Simulation summary

monoclinic H2 Rb2 Se1 in C2/c, No. 15; r2SCAN+rVV10; n-type DOS effective mass 1.8 m0; effective density of states in the conduction band at 300 K 6.2e+19 cm^-3; energy of the next conduction band above the lowest one 0.27 eV; hole mass 4.8 m0; valence-band density-of-states effective mass 11 m0; effective valence band density of states (300 K) 9.1e+20 cm^-3
rhombohedral Cr1 Fe5 O24 P6 in R3, No. 146; r2SCAN+U; n-type DOS effective mass 24 m0; effective density of states in the conduction band at 300 K 3e+21 cm^-3; energy separation to the next conduction band of the same spin 0.00 eV; energy offset to the CBM of the other spin channel 0.12 eV; valence-band density-of-states effective mass 17 m0; effective valence band density of states (300 K) 1.7e+21 cm^-3
monoclinic C8H12O4S in P21, No. 4; r2SCAN+rVV10; n-type DOS effective mass 6.2 m0; effective density of states in the conduction band at 300 K 3.9e+20 cm^-3; energy of the next conduction band above the lowest one 0.00 eV; hole mass 9.1 m0; valence-band density-of-states effective mass 8.1 m0; effective valence band density of states (300 K) 5.8e+20 cm^-3
orthorhombic Cd2 F5 Tl1 in Cmcm, No. 63; r2SCAN meta-GGA; n-type DOS effective mass 0.81 m0; effective density of states in the conduction band at 300 K 1.8e+19 cm^-3; energy of the next conduction band above the lowest one 0.33 eV; hole mass 3.2 m0; valence-band density-of-states effective mass 7.7 m0; effective valence band density of states (300 K) 5.4e+20 cm^-3
monoclinic C7H6N2S3 in P21/c, No. 14; r2SCAN+rVV10; n-type DOS effective mass 8.5 m0; effective density of states in the conduction band at 300 K 6.2e+20 cm^-3; energy of the next conduction band above the lowest one 0.00 eV; hole mass 1.7 m0; valence-band density-of-states effective mass 2.1 m0; effective valence band density of states (300 K) 7.7e+19 cm^-3
tetragonal Cu2 O2 S1 Se1 Y2 in P4mm, No. 99; r2SCAN meta-GGA; n-type DOS effective mass 0.37 m0; effective density of states in the conduction band at 300 K 5.6e+18 cm^-3; energy of the next conduction band above the lowest one 0.55 eV; hole mass 1.0 m0; valence-band density-of-states effective mass 2.8 m0; effective valence band density of states (300 K) 1.2e+20 cm^-3
orthorhombic Cs2 F5 Mg1 Rb1 in Immm, No. 71; r2SCAN meta-GGA; n-type DOS effective mass 0.57 m0; effective density of states in the conduction band at 300 K 1.1e+19 cm^-3; energy of the next conduction band above the lowest one 0.28 eV; hole mass 7.2 m0; valence-band density-of-states effective mass 15 m0; effective valence band density of states (300 K) 1.4e+21 cm^-3
orthorhombic Ag1 Sn1 Te3 Y1 in Cmcm, No. 63; r2SCAN+rVV10; n-type DOS effective mass 0.78 m0; effective density of states in the conduction band at 300 K 1.7e+19 cm^-3; energy of the next conduction band above the lowest one 0.61 eV; hole mass 0.43 m0; valence-band density-of-states effective mass 1.1 m0; effective valence band density of states (300 K) 2.9e+19 cm^-3
monoclinic Al1 Ba3 P3 in P21/c, No. 14; r2SCAN+rVV10; n-type DOS effective mass 1.1 m0; effective density of states in the conduction band at 300 K 2.8e+19 cm^-3; energy of the next conduction band above the lowest one 0.00 eV; hole mass 2.7 m0; valence-band density-of-states effective mass 6.7 m0; effective valence band density of states (300 K) 4.3e+20 cm^-3
monoclinic Cu3 F2 O2 in P21/c, No. 14; r2SCAN meta-GGA; n-type DOS effective mass 10 m0; effective density of states in the conduction band at 300 K 8.3e+20 cm^-3; energy separation to the next conduction band of the same spin 0.00 eV; hole mass 3.4 m0; valence-band density-of-states effective mass 6.7 m0; effective valence band density of states (300 K) 4.4e+20 cm^-3
orthorhombic Au1 La4 Na1 O8 in Cmmm, No. 65; r2SCAN meta-GGA; n-type DOS effective mass 2.4 m0; effective density of states in the conduction band at 300 K 9.2e+19 cm^-3; energy of the next conduction band above the lowest one 2.00 eV; hole mass 3.4 m0; valence-band density-of-states effective mass 6.1 m0; effective valence band density of states (300 K) 3.8e+20 cm^-3
orthorhombic WO3 (tungsten trioxide) in Pbcm, No. 57; r2SCAN meta-GGA; n-type DOS effective mass 1.0 m0; effective density of states in the conduction band at 300 K 2.7e+19 cm^-3; energy of the next conduction band above the lowest one 0.14 eV; hole mass 1.6 m0; valence-band density-of-states effective mass 4.7 m0; effective valence band density of states (300 K) 2.6e+20 cm^-3